DFT results

We ran r2SCAN meta-GGA on CaNiAg (Imma) and found that its interband ε2 (0.5 eV) is 68, its interband ε2 (0.75 eV) is 61, its interband ε2 (1 eV) is 40, its interband ε2 (1.25 eV) is 29, its interband ε2 (1.5 eV) is 22 and its interband ε2 (2 eV) is 17.
When La2YC6 (C2/m) is calculated with r2SCAN meta-GGA, the interband ε2 (0.5 eV) is 20, the interband ε2 (0.75 eV) is 6.6, the interband ε2 (1 eV) is 2.8, the interband ε2 (1.25 eV) is 1.6, the interband ε2 (1.5 eV) is 1.1 and the interband ε2 (2 eV) is 0.70.